Calculated properties

At the r²SCAN level, Ba8IrO2 (P-1) shows an a-axis length of 7.316 Å, a unit cell dimension b of 8.905 Å and a c of 8.906 Å.
According to GGA-PBEsol, LaZr2Sn (001) (Cmcm) (slab thickness = 8.8 Å) has an E_vac − E_F of 3.36 eV.
According to HLE17, the (11-20) surface of BeZnTe2 (P3m1) (10.3 Å film) has a computed electronic band gap of 2.72 eV.
According to r2SCAN+D3(BJ), a sheet of Pt4S3Se3Te2 (Cm) (1 layer) has a computed electronic band gap of 0.29 eV.
At the GGA-PBEsol level, a Mo-for-In substitution (Mo_In) in cubic spinel CdIn2O4 (substitution level 1/8) (remark: doubtful: the moment doesn't fit the electron count, so bands are partly filled on this k-mesh) shows a net spin magnetisation per cell of 2.361 μ_B and a maximum spin magnetic moment on a single atom of 1.439 μ_B.
At the r²SCAN level, CrIr4Rh2Pd (P-4m2) shows an electronic density of states near the Fermi level (within about 0.4 eV) of 0.943 states/eV per atom, a near-E_F spin polarization of 17.16 % and a maximum spin magnetic moment on a single atom of 2.432 μ_B.
At the r2SCAN+rVV10 level, a neutral F interstitial defect (F_i) in BeCdSe2 (P-4m2) (32-site supercell, all Δμ = 0 relative to the elemental phases) shows a defect formation enthalpy ΔH_f of -2.20 eV.
According to mBEEF, a free-standing 2D crystal of Pt3TeSe5 (R3) (1 layer thick) (remark: doubtful) has an electron affinity χ of 4.57 eV.
According to r2SCAN+SOC, Pt3In8Ga (111) (Pm-3m) (slab thickness = 3.7 Å) (remark: doubtful: it includes the strain energy of another functional's geometry) has a surface formation energy of 0.75 J/m^2.
According to PBEsol+SOC, fluorite-type NpH2 (111) (slab thickness = 5.9 Å) (remark: not the ground state) has an E_vac − E_F of 3.30 eV.
At the AM05 level, the (110) surface of ZrNiB4 (Cmmm) (11.2 Å film) shows a computed electronic band gap of 0.00 eV.
According to r²SCAN, La3Rh2In3 (C2/m) has a smallest interatomic separation of 2.653 Å.
According to PBEsol+DMFT, a neutral W vacancy defect (v_W) in WMnFe4 (F-43m) (supercell size: 24 atoms) has a maximum long-time d-shell magnetic moment in the paramagnetic phase of 3.493 μ_B and a maximum short-time (τ = 0) d-shell moment of 3.675 μ_B.
According to r²SCAN, Co3Cu2 (10-11) (R-3m) (slab thickness = 6.4 Å) has a net magnetic moment μ of 1.11 μB/atom.
At the r²SCAN level, a Mg-for-Na substitution (Mg_Na) in NaGaSi (P-3m1) (substitution level 1/18) shows an a-axis length of 4.087 Å, a c of 9.304 Å, an average nearest-neighbor distance at the 12-coordinate dopant site of 3.253 Å and a ΔV/V (per-atom volumes) of -1.014 %.
At the r2SCAN+rVV10 level, a free-standing 2D crystal of InGaS2 (Cm) (N = 3 layers) (remark: doubtful) shows an ionization potential (IP) of 5.60 eV.